DFT results

AgAuAl2 (No. 99) by optB88-vdW (remark: doubtful: it includes the strain energy of another functional's geometry) => energy of mixing from AuAl and AgAl in the P4/nmm structure 12.09 meV/atom